According to DFT (r2SCAN), Sc4AgAl12 (Im-3m) has a bulk modulus of 92 GPa.

According to DFT (r2SCAN), tetragonal Ba2CaMg (P4/mmm) has a bulk modulus of 14 GPa.

At the DFT (r2SCAN) level, trigonal YScCu2Si2 (P-3m1) shows a bulk modulus of 105 GPa.

According to DFT (r2SCAN), tetragonal MnGaSi (I4/mmm) has a bulk modulus of 153 GPa.

At the DFT (r2SCAN) level, tetragonal ZrCrP (P4/nmm) shows a bulk modulus of 141 GPa.

According to DFT (r2SCAN), orthorhombic Pd2Al (Pnma) has a bulk modulus of 175 GPa.

According to DFT (r2SCAN), hexagonal ScAuZn (P-62m) has a bulk modulus of 108 GPa.

According to DFT (r2SCAN), In3Sb5O12 (I-43m) has a bulk modulus of 80 GPa.

According to DFT (r2SCAN), orthorhombic Sc2WRu3 (Cmmm) has a bulk modulus of 194 GPa.

At the DFT (r2SCAN) level, monoclinic Fe2Co5 (C2/m) shows a bulk modulus of 200 GPa.

According to r2SCAN+rVV10, monoclinic C12H11N3 (P21) has a bulk modulus of 13 GPa.

According to DFT (r2SCAN), monoclinic Hf2TiN2 (C2/m) has a bulk modulus of 218 GPa.

According to DFT (r2SCAN), BiMg2RhO6 (R3) has a bulk modulus of 161 GPa.

At the r2SCAN+rVV10 level, triclinic C14H26CoO6 (P-1) shows a bulk modulus of 13 GPa.

At the DFT (r2SCAN) level, trigonal LiZrSe2 (P-3m1) shows a bulk modulus of 56 GPa.

At the DFT (r2SCAN) level, orthorhombic Sc2Pt4GaSn (Amm2) shows a bulk modulus of 149 GPa.

At the DFT (r2SCAN) level, tetragonal Rh5Pt2 (I4/mmm) shows a bulk modulus of 280 GPa.

According to DFT (r2SCAN), cubic Sn2ClF3 (P213) has a bulk modulus of 21 GPa.

At the DFT (r2SCAN) level, monoclinic Y6CO2N2 (C2/m) shows a bulk modulus of 128 GPa.

According to DFT (r2SCAN), tetragonal LaZn3Ga4 (P4/mmm) has a bulk modulus of 77 GPa.

At the DFT (r2SCAN) level, tetragonal La2Ir4GeAs3 (P-4m2) shows a bulk modulus of 164 GPa.

According to DFT (r2SCAN), tetragonal NiCu4Au3 (I4/mmm) has a bulk modulus of 166 GPa.

At the DFT (r2SCAN) level, tetragonal Y2NiGa8 (P4/mmm) shows a bulk modulus of 84 GPa.

At the DFT (r2SCAN) level, monoclinic Co2Ni5Pt5 (C2/m) shows a bulk modulus of 232 GPa.